Relaxed structures from a DFT study of interstitial N at the threading edge (a-type) dislocation in SiC (P63mc)

They can include metastable forms and reference structures, such as a clean host or a free molecule. Learned potentials proposed many of the starting structures, and made any amorphous part.

The defect in the perfect supercell (C240NSi240, net moment 1 μB), relaxed in r2SCAN:
481
Lattice="15.3883 -15.992 0 15.3883 15.992 0 0 0 10.0766" pbc="T T T"
Si 15.394 -10.66 0.008
Si 18.506 -10.599 0.015
Si 10.773 -8 0
Si 13.851 -7.998 0.004
Si 16.928 -7.989 0.007
Si 20.018 -7.972 0.006
Si 6.156 -5.329 0.002
Si 9.236 -5.334 0.003
Si 12.312 -5.333 0.003
Si 15.387 -5.33 0.003
Si 18.464 -5.326 0.002
Si 4.622 -2.662 0.008
Si 7.704 -2.669 0.008
Si 10.778 -2.669 0.004
Si 13.851 -2.666 0.003
Si 16.925 -2.664 0
Si 6.231 0.001 0.015
Si 9.265 -0.001 0.008
Si 12.323 -0.001 0.003
Si 15.391 0.001 0
Si 4.662 2.69 0.012
Si 7.719 2.67 0.009
Si 10.785 2.666 0.003
Si 13.855 2.666 0
Si 6.173 5.346 0.008
Si 9.241 5.332 0.002
Si 7.697 8.001 0
Si 17.029 -13.14 0.11
Si 3.292 -0.007 0.109
C 0.017 0.01 1.793
C 13.849 -13.33 1.87
C 12.312 -10.665 1.886
C 15.393 -10.654 1.898
C 18.479 -10.637 1.907
C 7.695 -7.997 1.888
C 10.773 -7.999 1.889
C 13.85 -7.996 1.892
C 16.928 -7.991 1.897
C 20.01 -7.984 1.895
C 6.158 -5.332 1.891
C 9.236 -5.333 1.892
C 12.312 -5.333 1.892
C 15.387 -5.33 1.892
C 18.464 -5.327 1.891
C 21.541 -5.326 1.887
C 24.614 -5.333 1.881
C 4.627 -2.666 1.898
C 7.703 -2.668 1.897
C 10.777 -2.668 1.893
C 13.851 -2.666 1.891
C 16.925 -2.664 1.889
C 19.999 -2.663 1.886
C 23.073 -2.665 1.88
C 26.145 -2.672 1.871
C 6.185 -0.003 1.907
C 9.25 -0.002 1.897
C 12.319 -0.001 1.892
C 15.39 0.001 1.889
C 18.463 0.002 1.886
C 21.535 0.001 1.882
C 24.607 -0.001 1.875
C 27.676 -0.004 1.858
C 4.635 2.674 1.901
C 7.707 2.666 1.898
C 10.78 2.665 1.892
C 13.853 2.666 1.889
C 16.928 2.667 1.886
C 20.003 2.667 1.884
C 23.079 2.666 1.881
C 26.157 2.663 1.876
C 6.163 5.337 1.897
C 9.237 5.33 1.891
C 12.313 5.33 1.887
C 15.39 5.332 1.885
C 18.466 5.333 1.885
C 21.543 5.332 1.885
C 24.621 5.329 1.884
C 7.695 7.998 1.889
C 10.769 7.992 1.884
C 13.848 7.995 1.882
C 16.926 7.998 1.883
C 20.004 7.998 1.886
C 12.301 10.653 1.875
C 15.384 10.662 1.875
C 18.465 10.665 1.885
C 13.833 13.31 1.858
C 16.924 13.329 1.87
C 16.954 -13.264 1.967
C 3.146 -0.01 1.966
Si 15.4 -14.201 2.482
Si 13.853 -11.552 2.515
Si 9.233 -8.886 2.518
Si 12.311 -8.887 2.52
Si 15.388 -8.879 2.527
Si 18.473 -8.868 2.533
Si 21.546 -8.879 2.525
Si 7.696 -6.221 2.521
Si 10.774 -6.222 2.522
Si 13.849 -6.22 2.523
Si 16.926 -6.215 2.525
Si 20.005 -6.211 2.523
Si 23.078 -6.218 2.517
Si 6.162 -3.558 2.527
Si 9.239 -3.557 2.525
Si 12.314 -3.556 2.523
Si 15.388 -3.554 2.522
Si 18.463 -3.552 2.52
Si 21.537 -3.551 2.516
Si 24.609 -3.557 2.509
Si 1.557 -0.885 2.481
Si 7.716 -0.891 2.534
Si 10.784 -0.891 2.526
Si 13.854 -0.889 2.522
Si 16.926 -0.888 2.52
Si 19.999 -0.887 2.516
Si 23.072 -0.889 2.511
Si 26.143 -0.896 2.502
Si 29.221 -0.897 2.457
Si 3.104 1.791 2.549
Si 6.172 1.777 2.534
Si 9.244 1.776 2.527
Si 12.317 1.776 2.522
Si 15.391 1.778 2.519
Si 18.465 1.778 2.517
Si 21.54 1.778 2.513
Si 24.616 1.775 2.508
Si 27.696 1.772 2.5
Si 7.7 4.444 2.526
Si 10.776 4.442 2.521
Si 13.852 4.443 2.518
Si 16.928 4.444 2.517
Si 20.004 4.444 2.516
Si 23.081 4.442 2.514
Si 26.16 4.439 2.513
Si 4.626 4.453 2.533
Si 9.232 7.107 2.52
Si 12.31 7.107 2.515
Si 15.388 7.109 2.514
Si 18.465 7.11 2.516
Si 21.543 7.109 2.517
Si 10.764 9.768 2.512
Si 13.845 9.772 2.509
Si 16.925 9.776 2.512
Si 20.004 9.775 2.518
Si 12.294 12.43 2.502
Si 15.382 12.439 2.5
Si 18.467 12.442 2.515
Si 16.938 -11.507 2.568
Si 4.661 -0.902 2.567
C 29.205 -0.906 4.336
C 15.389 -14.221 4.379
C 13.853 -11.553 4.412
C 16.931 -11.529 4.447
C 9.233 -8.886 4.413
C 12.312 -8.888 4.415
C 15.388 -8.884 4.423
C 18.468 -8.877 4.426
C 21.543 -8.883 4.419
C 7.695 -6.22 4.416
C 10.773 -6.222 4.417
C 13.849 -6.221 4.418
C 16.925 -6.218 4.419
C 20.002 -6.215 4.417
C 23.075 -6.221 4.411
C 6.158 -3.555 4.423
C 9.237 -3.556 4.42
C 12.313 -3.556 4.418
C 15.387 -3.555 4.417
C 18.462 -3.553 4.414
C 21.535 -3.554 4.41
C 24.607 -3.559 4.402
C 1.534 -0.885 4.379
C 4.638 -0.896 4.446
C 7.706 -0.89 4.426
C 10.779 -0.891 4.42
C 13.853 -0.89 4.416
C 16.926 -0.889 4.414
C 19.998 -0.888 4.41
C 23.07 -0.89 4.404
C 26.14 -0.896 4.392
C 3.09 1.783 4.431
C 6.162 1.776 4.429
C 9.239 1.776 4.421
C 12.315 1.776 4.417
C 15.39 1.777 4.414
C 18.465 1.778 4.411
C 21.54 1.777 4.408
C 24.617 1.775 4.403
C 27.695 1.772 4.396
C 4.62 4.445 4.429
C 7.696 4.442 4.421
C 10.774 4.441 4.416
C 13.851 4.442 4.413
C 16.928 4.444 4.411
C 20.004 4.444 4.41
C 23.081 4.442 4.409
C 26.16 4.44 4.408
C 9.23 7.105 4.414
C 12.309 7.107 4.41
C 15.388 7.109 4.409
C 18.465 7.11 4.41
C 21.543 7.109 4.412
C 10.762 9.767 4.405
C 13.844 9.772 4.404
C 16.925 9.775 4.407
C 20.004 9.776 4.413
C 12.292 12.427 4.393
C 15.382 12.439 4.396
C 18.466 12.443 4.411
Si 30.733 -0.025 4.946
Si 13.851 -13.334 5.022
Si 16.929 -13.322 5.028
Si 12.311 -10.666 5.035
Si 7.694 -7.997 5.037
Si 10.772 -7.999 5.038
Si 13.849 -7.997 5.043
Si 16.927 -7.994 5.046
Si 20.006 -7.99 5.044
Si 6.156 -5.331 5.041
Si 9.235 -5.333 5.041
Si 12.311 -5.333 5.041
Si 15.387 -5.331 5.042
Si 18.463 -5.329 5.041
Si 21.539 -5.329 5.037
Si 24.613 -5.334 5.03
Si 7.699 -2.667 5.046
Si 10.776 -2.668 5.043
Si 13.851 -2.666 5.041
Si 16.925 -2.665 5.039
Si 19.999 -2.665 5.035
Si 23.072 -2.667 5.03
Si 26.144 -2.672 5.021
Si 3.084 -0.002 5.028
Si 9.243 -0.001 5.046
Si 12.316 -0.001 5.041
Si 15.389 0 5.039
Si 18.463 0.001 5.036
Si 21.536 0 5.031
Si 24.608 -0.004 5.024
Si 27.68 -0.011 5.002
Si 7.701 2.665 5.047
Si 10.777 2.665 5.042
Si 13.852 2.666 5.038
Si 16.928 2.667 5.036
Si 20.003 2.667 5.034
Si 23.079 2.665 5.03
Si 26.157 2.662 5.026
Si 6.159 5.333 5.047
Si 9.235 5.33 5.041
Si 12.312 5.331 5.037
Si 15.389 5.332 5.035
Si 18.466 5.333 5.034
Si 21.543 5.332 5.034
Si 24.621 5.329 5.033
Si 7.692 7.996 5.039
Si 10.768 7.993 5.034
Si 13.848 7.996 5.031
Si 16.926 7.998 5.032
Si 20.004 7.998 5.035
Si 12.3 10.654 5.024
Si 15.384 10.662 5.026
Si 18.464 10.665 5.034
Si 13.83 13.317 5.002
Si 16.922 13.333 5.022
Si 15.386 -10.659 5.055
Si 18.473 -10.651 5.059
Si 4.619 -2.669 5.055
Si 6.17 0 5.059
Si 4.625 2.669 5.058
C 30.673 -0.06 6.785
C 13.849 -13.335 6.918
C 16.926 -13.347 6.923
C 12.311 -10.666 6.924
C 15.389 -10.672 6.943
C 18.47 -10.661 6.942
C 7.694 -7.995 6.926
C 10.772 -7.999 6.927
C 13.85 -8.001 6.932
C 16.927 -7.997 6.934
C 20.005 -7.992 6.931
C 6.154 -5.328 6.93
C 9.234 -5.332 6.93
C 12.311 -5.333 6.93
C 15.387 -5.332 6.93
C 18.463 -5.33 6.929
C 21.538 -5.33 6.924
C 24.611 -5.336 6.919
C 4.609 -2.66 6.943
C 7.696 -2.666 6.934
C 10.775 -2.667 6.931
C 13.85 -2.667 6.929
C 16.924 -2.666 6.927
C 19.998 -2.665 6.924
C 23.07 -2.668 6.918
C 26.139 -2.676 6.908
C 3.06 0.008 6.923
C 6.16 0.002 6.942
C 9.241 -0.001 6.933
C 12.316 -0.001 6.929
C 15.389 0 6.927
C 18.462 0.001 6.924
C 21.533 0 6.919
C 24.6 -0.004 6.911
C 27.662 -0.016 6.89
C 4.623 2.668 6.948
C 7.701 2.665 6.936
C 10.777 2.665 6.93
C 13.853 2.666 6.927
C 16.927 2.667 6.925
C 20.002 2.667 6.922
C 23.078 2.666 6.919
C 26.155 2.662 6.915
C 6.159 5.333 6.935
C 9.235 5.329 6.929
C 12.313 5.33 6.925
C 15.39 5.332 6.923
C 18.466 5.333 6.923
C 21.543 5.332 6.923
C 24.62 5.33 6.922
C 7.692 7.996 6.927
C 10.767 7.99 6.922
C 13.848 7.995 6.92
C 16.927 7.998 6.921
C 20.004 7.999 6.924
C 12.295 10.648 6.911
C 15.383 10.661 6.915
C 18.464 10.665 6.923
C 13.817 13.304 6.89
C 16.92 13.331 6.917
Si 1.418 0.819 7.365
Si 12.309 -12.445 7.548
Si 26.148 -4.45 7.545
Si 24.605 -1.78 7.544
Si 27.674 -1.79 7.532
Si 23.069 0.888 7.548
Si 26.135 0.882 7.536
Si 29.195 0.869 7.511
Si 24.618 3.553 7.55
Si 12.304 8.876 7.549
Si 15.386 8.884 7.549
Si 13.831 11.534 7.536
Si 16.922 11.553 7.548
Si 15.35 14.189 7.511
Si 15.398 -12.461 7.568
Si 18.47 -12.442 7.575
Si 10.772 -9.776 7.556
Si 13.851 -9.78 7.563
Si 16.93 -9.775 7.568
Si 20.011 -9.766 7.568
Si 9.234 -7.109 7.559
Si 12.311 -7.111 7.561
Si 15.388 -7.109 7.563
Si 18.465 -7.106 7.563
Si 21.544 -7.104 7.559
Si 4.613 -4.438 7.562
Si 7.695 -4.443 7.562
Si 10.773 -4.444 7.562
Si 13.849 -4.444 7.561
Si 16.925 -4.442 7.56
Si 20 -4.441 7.557
Si 23.075 -4.443 7.552
Si 3.063 -1.758 7.568
Si 6.157 -1.775 7.568
Si 9.237 -1.778 7.564
Si 12.313 -1.778 7.561
Si 15.387 -1.777 7.559
Si 18.461 -1.776 7.556
Si 21.534 -1.777 7.552
Si 4.617 0.892 7.575
Si 7.706 0.889 7.569
Si 10.78 0.888 7.563
Si 13.853 0.889 7.559
Si 16.926 0.89 7.556
Si 19.998 0.89 7.553
Si 6.166 3.558 7.57
Si 9.24 3.554 7.563
Si 12.315 3.554 7.559
Si 15.39 3.555 7.556
Si 18.465 3.556 7.554
Si 21.541 3.555 7.553
Si 7.698 6.221 7.562
Si 10.773 6.216 7.557
Si 13.851 6.219 7.554
Si 16.928 6.221 7.554
Si 20.004 6.221 7.554
Si 23.082 6.219 7.555
Si 9.23 8.882 7.554
Si 18.465 8.888 7.554
Si 21.543 8.886 7.558
N 1.005 0.582 8.983
C 12.315 -12.444 9.443
C 26.147 -4.453 9.439
C 23.078 -4.439 9.446
C 21.533 -1.775 9.447
C 24.602 -1.779 9.439
C 27.664 -1.795 9.429
C 19.996 0.891 9.448
C 23.061 0.89 9.442
C 26.11 0.887 9.43
C 29.12 0.866 9.414
C 18.465 3.557 9.449
C 21.54 3.557 9.447
C 24.617 3.555 9.444
C 13.852 6.218 9.448
C 16.928 6.221 9.448
C 20.004 6.222 9.449
C 23.082 6.22 9.449
C 9.233 8.883 9.448
C 12.303 8.869 9.444
C 15.388 8.883 9.444
C 18.465 8.889 9.449
C 13.822 11.509 9.43
C 16.925 11.557 9.442
C 15.31 14.125 9.414
C 15.418 -12.457 9.469
C 18.546 -12.342 9.468
C 10.774 -9.776 9.45
C 13.853 -9.778 9.457
C 16.935 -9.765 9.463
C 20.036 -9.733 9.461
C 9.235 -7.11 9.453
C 12.312 -7.111 9.455
C 15.388 -7.106 9.457
C 18.468 -7.102 9.458
C 21.552 -7.093 9.453
C 4.616 -4.438 9.457
C 7.698 -4.444 9.457
C 10.774 -4.445 9.456
C 13.849 -4.443 9.456
C 16.925 -4.441 9.455
C 20.001 -4.439 9.452
C 6.169 -1.776 9.463
C 9.242 -1.779 9.459
C 12.315 -1.778 9.456
C 15.388 -1.776 9.454
C 18.461 -1.775 9.451
C 3.078 -1.743 9.469
C 4.742 0.907 9.468
C 7.747 0.893 9.462
C 10.793 0.889 9.457
C 13.857 0.89 9.453
C 16.926 0.891 9.451
C 6.19 3.571 9.463
C 9.25 3.557 9.457
C 12.319 3.555 9.453
C 15.391 3.556 9.45
C 7.707 6.226 9.456
C 10.776 6.215 9.451
C 21.544 8.886 9.452
C 1.99 1.148 9.762
Si 30.579 -0.113 9.979
Si 27.621 -0.014 10.05
Si 13.797 13.268 10.05
Si 13.851 -13.35 10.061
Si 12.312 -10.668 10.074
Si 7.694 -7.996 10.075
Si 21.543 -5.323 10.075
Si 24.613 -5.334 10.069
Si 19.998 -2.663 10.074
Si 23.07 -2.665 10.068
Si 26.135 -2.677 10.059
Si 18.461 0.002 10.074
Si 21.53 0.001 10.07
Si 24.59 -0.002 10.062
Si 16.928 2.667 10.074
Si 20.002 2.668 10.072
Si 23.077 2.666 10.068
Si 26.154 2.662 10.062
Si 12.315 5.331 10.075
Si 15.391 5.332 10.073
Si 18.466 5.333 10.073
Si 21.542 5.333 10.072
Si 24.62 5.33 10.072
Si 10.768 7.989 10.072
Si 13.848 7.994 10.069
Si 16.927 7.998 10.071
Si 20.004 7.999 10.074
Si 12.292 10.639 10.063
Si 15.382 10.66 10.062
Si 18.462 10.666 10.073
Si 16.908 13.34 10.061

The defect in the perfect supercell (C240NSi240, net moment 1 μB), relaxed in r2SCAN:
481
Lattice="15.3883 -15.992 0 15.3883 15.992 0 0 0 10.0766" pbc="T T T"
Si 13.866 -13.301 0.006
Si 16.933 -13.32 0.001
Si 12.31 -10.657 0.003
Si 15.389 -10.652 0
Si 7.698 -7.997 0.003
Si 10.771 -7.995 0.002
Si 6.171 -5.331 0.004
Si 9.238 -5.329 0.001
Si 4.633 -2.664 0.004
Si 7.703 -2.664 0.001
Si 0.022 0.018 0.008
Si 3.089 0.002 0.003
Si 6.163 0.001 0
Si 24.64 -0.011 0.008
Si 27.745 0.068 0.016
Si 16.928 2.669 0
Si 20.009 2.661 0.001
Si 23.089 2.658 0.004
Si 26.163 2.672 0.007
Si 15.388 5.339 0.003
Si 18.47 5.328 0.003
Si 21.548 5.326 0.003
Si 24.622 5.331 0.004
Si 13.852 8.016 0.007
Si 16.938 7.993 0.008
Si 20.013 7.993 0.005
Si 15.473 10.664 0.016
Si 18.502 10.661 0.008
Si 16.957 13.332 0.009
Si 13.906 13.357 0.01
Si 26.302 -2.511 0.1
Si 12.517 10.705 0.1
C 24.618 -5.332 1.844
C 13.856 -13.315 1.895
C 16.93 -13.324 1.89
C 12.31 -10.658 1.892
C 15.387 -10.656 1.888
C 18.46 -10.664 1.883
C 7.697 -7.997 1.892
C 10.771 -7.995 1.89
C 13.845 -7.994 1.887
C 16.918 -7.995 1.882
C 19.99 -8.002 1.875
C 6.166 -5.331 1.893
C 9.237 -5.33 1.89
C 12.309 -5.328 1.887
C 15.38 -5.329 1.884
C 18.451 -5.331 1.878
C 21.519 -5.336 1.862
C 4.627 -2.665 1.893
C 7.7 -2.664 1.89
C 10.774 -2.663 1.888
C 13.849 -2.662 1.886
C 16.924 -2.663 1.883
C 20.003 -2.667 1.878
C 23.083 -2.67 1.873
C 26.185 -2.616 1.95
C 0.011 0.007 1.897
C 3.084 0.001 1.892
C 6.16 0.001 1.888
C 9.236 0.003 1.887
C 12.312 0.004 1.886
C 15.389 0.003 1.886
C 18.467 0 1.886
C 21.547 -0.004 1.887
C 24.628 0.003 1.896
C 27.714 0.024 1.907
C 4.616 2.662 1.886
C 7.695 2.666 1.883
C 10.773 2.669 1.885
C 13.85 2.67 1.887
C 16.929 2.667 1.889
C 20.008 2.663 1.89
C 23.085 2.663 1.892
C 26.163 2.67 1.897
C 6.146 5.322 1.878
C 9.23 5.333 1.878
C 12.31 5.337 1.886
C 15.391 5.333 1.891
C 18.47 5.329 1.892
C 21.547 5.328 1.892
C 24.622 5.331 1.893
C 7.677 7.979 1.862
C 10.769 8 1.873
C 13.858 7.999 1.896
C 16.937 7.995 1.897
C 20.012 7.994 1.894
C 12.368 10.656 1.95
C 15.42 10.66 1.907
C 18.485 10.66 1.897
C 13.871 13.336 1.9
C 16.942 13.329 1.898
Si 15.393 -14.209 2.526
Si 13.851 -11.542 2.524
Si 16.924 -11.549 2.519
Si 9.234 -8.885 2.523
Si 12.309 -8.882 2.521
Si 15.383 -8.882 2.518
Si 18.454 -8.888 2.512
Si 21.527 -8.894 2.505
Si 7.701 -6.22 2.523
Si 10.773 -6.218 2.521
Si 13.845 -6.217 2.518
Si 16.916 -6.219 2.513
Si 19.986 -6.226 2.505
Si 23.056 -6.233 2.479
Si 6.164 -3.554 2.523
Si 9.237 -3.553 2.52
Si 12.311 -3.552 2.518
Si 15.386 -3.552 2.515
Si 18.462 -3.555 2.511
Si 21.54 -3.56 2.504
Si 24.63 -3.544 2.489
Si 1.548 -0.886 2.527
Si 4.623 -0.888 2.522
Si 7.699 -0.887 2.519
Si 10.774 -0.886 2.518
Si 13.85 -0.885 2.517
Si 16.927 -0.887 2.516
Si 20.006 -0.891 2.515
Si 23.087 -0.892 2.516
Si 29.249 -0.877 2.533
Si 3.079 1.776 2.521
Si 6.157 1.777 2.517
Si 9.235 1.78 2.516
Si 12.311 1.781 2.517
Si 15.389 1.78 2.518
Si 18.467 1.776 2.519
Si 21.546 1.773 2.521
Si 24.623 1.78 2.526
Si 27.708 1.793 2.534
Si 4.61 4.438 2.514
Si 7.691 4.443 2.511
Si 10.771 4.447 2.514
Si 13.85 4.447 2.519
Si 16.929 4.443 2.522
Si 20.008 4.439 2.522
Si 23.084 4.44 2.524
Si 26.161 4.445 2.525
Si 9.226 7.11 2.504
Si 12.312 7.114 2.516
Si 15.395 7.107 2.526
Si 18.473 7.105 2.526
Si 21.549 7.105 2.524
Si 10.785 9.775 2.489
Si 16.95 9.771 2.535
Si 20.018 9.771 2.527
Si 15.407 12.44 2.534
Si 18.48 12.438 2.527
Si 12.337 12.452 2.547
Si 26.172 -0.852 2.558
Si 13.89 9.763 2.559
C 23.042 -6.241 4.35
C 15.389 -14.213 4.42
C 16.921 -11.551 4.413
C 13.848 -11.546 4.417
C 9.234 -8.886 4.417
C 12.308 -8.884 4.415
C 15.381 -8.884 4.411
C 18.453 -8.889 4.405
C 21.525 -8.896 4.397
C 7.699 -6.221 4.417
C 10.772 -6.219 4.415
C 13.844 -6.218 4.412
C 16.915 -6.221 4.406
C 19.983 -6.227 4.396
C 6.162 -3.554 4.417
C 9.236 -3.553 4.415
C 12.311 -3.552 4.413
C 15.386 -3.553 4.41
C 18.462 -3.555 4.406
C 21.541 -3.559 4.4
C 24.622 -3.559 4.384
C 1.544 -0.888 4.421
C 4.621 -0.888 4.417
C 7.698 -0.887 4.414
C 10.774 -0.886 4.413
C 13.85 -0.886 4.412
C 16.927 -0.887 4.411
C 20.006 -0.891 4.41
C 23.087 -0.893 4.413
C 26.167 -0.87 4.438
C 29.244 -0.885 4.428
C 3.077 1.775 4.415
C 6.156 1.777 4.412
C 9.234 1.779 4.411
C 12.311 1.781 4.412
C 15.389 1.78 4.413
C 18.467 1.777 4.414
C 21.546 1.774 4.416
C 24.623 1.776 4.423
C 27.703 1.784 4.426
C 4.608 4.437 4.407
C 7.69 4.443 4.406
C 10.771 4.447 4.409
C 13.85 4.447 4.414
C 16.928 4.443 4.417
C 20.007 4.44 4.417
C 23.084 4.439 4.418
C 26.16 4.443 4.419
C 9.227 7.11 4.4
C 12.311 7.115 4.412
C 15.392 7.109 4.422
C 18.471 7.106 4.42
C 21.547 7.105 4.418
C 10.769 9.777 4.384
C 13.871 9.769 4.438
C 16.941 9.772 4.427
C 20.015 9.771 4.42
C 12.325 12.445 4.428
C 15.397 12.439 4.429
C 18.475 12.438 4.422
Si 24.574 -5.358 4.949
Si 13.852 -13.321 5.045
Si 16.927 -13.326 5.04
Si 12.309 -10.66 5.042
Si 15.385 -10.659 5.038
Si 18.459 -10.664 5.033
Si 7.697 -7.997 5.042
Si 10.771 -7.996 5.04
Si 13.845 -7.995 5.037
Si 16.918 -7.997 5.032
Si 19.989 -8.003 5.024
Si 23.061 -8.006 5.01
Si 6.163 -5.331 5.042
Si 9.236 -5.33 5.04
Si 12.309 -5.329 5.037
Si 15.381 -5.33 5.033
Si 18.452 -5.333 5.027
Si 21.522 -5.342 5.01
Si 4.624 -2.665 5.042
Si 7.699 -2.664 5.039
Si 10.774 -2.663 5.037
Si 13.849 -2.663 5.035
Si 16.925 -2.665 5.033
Si 20.003 -2.668 5.029
Si 23.086 -2.673 5.026
Si 26.165 -2.658 5.024
Si 0.006 0.003 5.047
Si 3.082 0 5.042
Si 6.159 0.001 5.038
Si 9.236 0.003 5.036
Si 12.312 0.003 5.036
Si 15.389 0.002 5.036
Si 18.467 -0.001 5.035
Si 21.546 -0.004 5.036
Si 4.614 2.662 5.035
Si 7.694 2.667 5.033
Si 10.772 2.669 5.034
Si 13.85 2.669 5.037
Si 16.928 2.666 5.038
Si 20.007 2.663 5.039
Si 23.084 2.663 5.043
Si 26.162 2.667 5.046
Si 6.145 5.324 5.027
Si 9.229 5.333 5.029
Si 12.309 5.336 5.035
Si 15.39 5.333 5.042
Si 18.469 5.329 5.042
Si 21.546 5.328 5.042
Si 24.622 5.33 5.042
Si 10.767 8.004 5.026
Si 16.934 7.996 5.047
Si 20.01 7.994 5.043
Si 12.32 10.66 5.024
Si 18.478 10.66 5.046
Si 16.937 13.327 5.048
Si 24.622 0 5.053
Si 27.708 0.009 5.057
Si 13.853 7.996 5.053
Si 15.404 10.662 5.057
Si 13.86 13.33 5.058
C 24.517 -5.391 6.785
C 13.852 -13.322 6.932
C 16.927 -13.326 6.928
C 12.309 -10.661 6.93
C 15.384 -10.66 6.926
C 18.457 -10.666 6.921
C 7.696 -7.998 6.93
C 10.77 -7.996 6.928
C 13.844 -7.995 6.925
C 16.915 -7.998 6.92
C 19.984 -8.006 6.911
C 23.05 -8.018 6.897
C 6.163 -5.331 6.93
C 9.236 -5.33 6.928
C 12.308 -5.329 6.925
C 15.379 -5.33 6.921
C 18.446 -5.334 6.914
C 21.506 -5.346 6.897
C 4.625 -2.665 6.931
C 7.7 -2.664 6.928
C 10.774 -2.663 6.926
C 13.849 -2.663 6.924
C 16.924 -2.664 6.921
C 20.002 -2.668 6.918
C 23.084 -2.676 6.921
C 26.163 -2.676 6.912
C 0.007 0.003 6.935
C 3.082 -0.001 6.93
C 6.16 0 6.927
C 9.236 0.002 6.925
C 12.312 0.004 6.925
C 15.389 0.003 6.924
C 18.467 0.001 6.924
C 21.546 -0.005 6.925
C 24.625 -0.012 6.943
C 27.706 0 6.94
C 4.614 2.661 6.923
C 7.694 2.666 6.922
C 10.773 2.669 6.923
C 13.85 2.67 6.926
C 16.928 2.668 6.927
C 20.007 2.663 6.928
C 23.085 2.659 6.932
C 26.162 2.664 6.934
C 6.141 5.319 6.914
C 9.229 5.332 6.918
C 12.309 5.337 6.924
C 15.387 5.336 6.931
C 18.468 5.33 6.931
C 21.546 5.327 6.931
C 24.622 5.328 6.931
C 10.764 8.004 6.921
C 13.843 8.005 6.942
C 16.931 7.997 6.935
C 20.01 7.994 6.932
C 12.304 10.668 6.912
C 15.395 10.665 6.941
C 18.477 10.661 6.934
C 13.859 13.33 6.949
C 16.938 13.328 6.936
Si 26.048 -4.508 7.346
Si 19.994 -9.78 7.548
Si 18.451 -7.11 7.547
Si 21.519 -7.12 7.536
Si 23.044 -4.465 7.516
Si 19.98 -4.448 7.54
Si 7.677 6.204 7.541
Si 9.194 8.863 7.516
Si 12.312 -12.437 7.563
Si 15.39 -12.434 7.56
Si 18.465 -12.44 7.556
Si 10.771 -9.773 7.561
Si 13.846 -9.771 7.558
Si 16.921 -9.773 7.554
Si 9.234 -7.107 7.56
Si 12.307 -7.106 7.558
Si 15.38 -7.106 7.554
Si 4.627 -4.442 7.563
Si 7.7 -4.441 7.56
Si 10.772 -4.44 7.558
Si 13.844 -4.44 7.555
Si 16.914 -4.442 7.551
Si 3.088 -1.776 7.564
Si 6.163 -1.776 7.56
Si 9.237 -1.774 7.557
Si 12.312 -1.773 7.556
Si 15.387 -1.774 7.554
Si 18.464 -1.777 7.552
Si 21.545 -1.784 7.551
Si 24.636 -1.802 7.564
Si 27.706 -1.781 7.578
Si 1.546 0.891 7.562
Si 4.62 0.887 7.558
Si 7.698 0.89 7.556
Si 10.774 0.892 7.555
Si 13.85 0.893 7.556
Si 16.928 0.89 7.556
Si 20.008 0.885 7.557
Si 23.087 0.879 7.563
Si 26.166 0.886 7.567
Si 29.246 0.896 7.568
Si 6.151 3.547 7.552
Si 21.547 3.549 7.561
Si 9.233 3.556 7.552
Si 12.311 3.56 7.555
Si 15.389 3.558 7.559
Si 18.468 3.553 7.56
Si 24.623 3.551 7.563
Si 10.768 6.226 7.551
Si 13.846 6.227 7.562
Si 16.93 6.22 7.563
Si 20.008 6.217 7.562
Si 23.084 6.217 7.562
Si 12.298 8.909 7.564
Si 15.393 8.889 7.568
Si 18.473 8.884 7.565
Si 21.548 8.884 7.562
Si 13.852 11.555 7.578
Si 16.942 11.551 7.569
Si 15.403 14.22 7.57
C 25.709 -4.702 9.087
C 18.468 -12.439 9.45
C 16.924 -9.769 9.448
C 19.993 -9.783 9.442
C 15.379 -7.105 9.448
C 18.448 -7.109 9.442
C 21.51 -7.125 9.433
C 22.966 -4.464 9.418
C 13.842 -4.438 9.449
C 16.906 -4.439 9.445
C 19.954 -4.443 9.434
C 15.387 -1.772 9.449
C 18.465 -1.775 9.446
C 21.554 -1.784 9.445
C 7.7 0.89 9.45
C 10.775 0.893 9.45
C 6.149 3.539 9.446
C 9.235 3.556 9.446
C 7.668 6.179 9.434
C 10.772 6.233 9.445
C 9.156 8.796 9.418
C 12.314 -12.432 9.458
C 15.399 -12.422 9.454
C 10.771 -9.771 9.456
C 13.847 -9.769 9.453
C 9.234 -7.107 9.455
C 12.307 -7.105 9.452
C 4.642 -4.441 9.457
C 7.704 -4.44 9.454
C 10.773 -4.439 9.452
C 3.099 -1.772 9.457
C 6.167 -1.775 9.454
C 9.239 -1.774 9.452
C 12.312 -1.772 9.45
C 24.679 -1.823 9.468
C 27.787 -1.669 9.472
C 1.555 0.898 9.456
C 4.623 0.886 9.452
C 13.851 0.894 9.451
C 16.928 0.892 9.451
C 20.01 0.884 9.452
C 23.095 0.874 9.457
C 26.172 0.896 9.463
C 29.274 0.931 9.461
C 21.549 3.547 9.456
C 12.312 3.562 9.45
C 15.388 3.561 9.454
C 18.47 3.552 9.454
C 24.623 3.554 9.458
C 13.846 6.236 9.457
C 16.932 6.219 9.457
C 20.01 6.215 9.457
C 23.084 6.218 9.456
C 15.405 8.889 9.463
C 18.478 8.883 9.46
C 21.55 8.884 9.457
C 12.301 8.956 9.468
C 13.99 11.569 9.472
C 16.986 11.556 9.462
C 15.431 14.236 9.462
N 26.764 -4.095 9.737
Si 24.406 -5.454 10.048
Si 18.459 -10.664 10.071
Si 13.844 -7.993 10.075
Si 16.916 -7.995 10.07
Si 19.98 -8.007 10.062
Si 12.307 -5.328 10.075
Si 15.375 -5.328 10.072
Si 18.435 -5.332 10.066
Si 21.466 -5.345 10.053
Si 10.775 -2.662 10.075
Si 13.848 -2.662 10.073
Si 16.923 -2.663 10.07
Si 20.002 -2.669 10.065
Si 23.091 -2.692 10.064
Si 9.238 0.003 10.075
Si 12.313 0.004 10.074
Si 15.389 0.004 10.074
Si 18.467 0.001 10.073
Si 21.549 -0.009 10.075
Si 4.615 2.659 10.074
Si 7.695 2.665 10.071
Si 10.774 2.67 10.073
Si 13.85 2.671 10.075
Si 6.138 5.309 10.066
Si 9.229 5.333 10.065
Si 12.307 5.341 10.074
Si 7.642 7.939 10.053
Si 10.754 8.018 10.063
